Q: What does PET-MAD-S 1.6 (machine-learned potential) give for InBPAs [P3m1, #156]?
A: The energy of formation is 0.03 eV per atom.

Task: estimate the GGA-PBE result for a sheet of gallium selenide.
Answer: energy of formation -0.58 eV per atom